{"formula": "SnGe2N4", "sg": "Imma", "xc": "DFT-PBE", "hole conductivity effective mass (directional harmonic mean) [mₑ]": 0.716}
{"formula": "CuFCl", "sg": "F-43m", "xc": "PET-OMat-S (machine-learned potential)", "mean atomic volume [Å^3/atom]": 15}
{"formula": "titanium(III) nitride", "sg": "Fm-3m", "case": "on the lattice of ScN", "xc": "DFT-PBEsol", "remark": "without LO-TO splitting", "highest optical phonon frequency at Γ [1/cm]": 332}
{"formula": "Li2NbBiO6", "sg": "R3", "case": "+4.5% biaxial strain in the (0001) plane", "xc": "DFT-PBEsol", "computed energy band gap [eV]": 1.3}
{"formula": "In6TeSSe4", "case": "sheet, +0.8% uniaxial strain in its plane, at right angles to a shortest lattice vector", "xc": "HSE06@PBE", "computed energy band gap [eV]": 2.1}
{"formula": "InAl2N3", "sg": "Cmc2_1", "case": "+2% biaxial strain in the (001) plane", "xc": "DFT-PBE", "computed lowest direct bandgap [eV]": 1.901}
{"formula": "WMoTe4", "sg": "Pm", "xc": "DFT-r2SCAN", "remark": "doubtful: it includes the strain energy of another functional's geometry", "E_form [eV atom⁻¹]": -0.2}
{"formula": "CaMgAsI", "sg": "Pmm2", "xc": "PBE+SOC", "E_form [eV atom⁻¹]": -1.0}
{"formula": "dirubidium hexafluoromanganate", "sg": "Fm-3m", "xc": "rVV10+U", "maximum spin magnetic moment on a single atom [μB]": 2.895}
{"formula": "GeHfN2", "sg": "R-3m", "xc": "optB88-vdW", "Debye characteristic temperature from elastic data [K]": 471.0}
{"formula": "MnPtP", "sg": "F-43m", "xc": "DFT-PBE", "net magnetic moment μ [μB per atom]": 1.3}
{"formula": "InBNSb", "sg": "P3m1", "case": "+2.4% biaxial strain in the (0001) plane", "xc": "vdW-DF-C09", "frequency of the lowest Γ-point optical mode (negative values denote imaginary frequencies) [1/cm]": 58.79}